First-principles data

freestanding ZrO₂ membrane with (1̄11) faces and 5 cation layers, derived from the monoclinic P21/c polymorph, bare slab, in-plane cell relaxed, areas from the unrelaxed cell | r2SCAN+rVV10 (remark: not checked against measurements; the k-mesh can miss a band edge) | electron affinity measured from the bulk E_C to the mean of the two surface vacuum levels 3.01 eV
pristine Si(100) in the p(2×2) buckled-dimer reconstruction after an uptake of 10.2 Cl atoms nm⁻², recoil ejection of SiCl3 from the surface, single trajectory, recoil energy 3.347 eV, whole SiCl₃ group kicked along the outward surface normal, 1 Si–Si bond to the surface, group's Si atom 1.03 Å below the topmost atom, 1.18 nm² cell, 0 K | r2SCAN molecular dynamics | magnetic moment summed over the atomic spheres of the SiCl₃ at 23.68 fs 0.00 Bohr magnetons | magnetic moment summed over the atomic spheres of the SiCl₃ at 55.48 fs 0.00 Bohr magnetons | magnetic moment summed over the atomic spheres of the SiCl₃ at 91.25 fs 0.00 Bohr magnetons | magnetic moment summed over the atomic spheres of the SiCl₃ at 158.82 fs 0.47 Bohr magnetons
amorphous SiO₂ with 4.1×10¹⁴ OH/cm², MoOF4 adsorbed on a full inhibitor layer of (dimethylamino)trimethylsilane (bound by SiMe3(NMe2) + H* → SiC3H9* + C2H7N; 2.8 per nm²), 1.45 nm² periodic slab, gas held at 10 Pa | transition-state theory on HSE06-D3(BJ)//r2SCAN+rVV10 (remark: not checked against measurements; one patch of a glass that a learned potential made; the slab has a lower form; with estimated vibrations) | log10(θ) at adsorption-desorption equilibrium for the intact molecule, 400 °C, reactions ignored -8.8
bare RuAl(110), C atom (bonded to 3 H and C; C-C 1.52 Å) of intact adsorbed GaEt3, coverage 1.00 per nm² | RPBE ΔSCF on r2SCAN+rVV10 geometries (remark: its lab check passed, but had no case like this; partly dissociated, with a bond stretched by over 18%; at best metastable, as a reacted form is lower) | C 1s BE (vs. E_F, one-point calibration to experiment) 284.41 eV